DFT results

r2SCAN+U gives MgAs2O6 [P-31m, no. 162] (spin-restricted) a mean atomic volume of 10.0 Å³/atom.
a calculation of effective masses (r2SCAN on HSE06's structure, without spin-orbit coupling) gives Sr3Ga2O6 [I4/mmm, no. 139] (remark: or more) an effective hole mass mh* along the direction of largest mass of 50 m₀.
r²SCAN gives Zn8CrTa15N32 [P1, no. 1] a mass per unit volume of 9.35 g cm⁻³, a decomposition energy ΔEd (compound minus competing phases) of 51 meV per atom and a cohesive energy of the solid of 6.08 eV per atom.
the study of a defect (r2SCAN, against HSE06's band edges) predicts that scandium on the tin site in Bi12SnO20 [I23, no. 197] has a defect formation energy at mid-gap under the most favorable growth conditions of 0.23 eV and a defect formation energy E_f (most stable site, EF at mid-gap, growth conditions favoring the defect) of 0.23 eV.